First-principles data

With LAK, we obtain for Mn5Fe3 (R32) (remark: doubtful: it includes the strain energy of another functional's geometry) a ΔE_mix vs. Pm-3n Mn and Pm-3n Fe of -300.9 meV/atom.